Calculated properties

[DFT-r2SCAN] PbBi2Po2Te2 (space group R-3m): electronic contribution to the dielectric constant = 33.05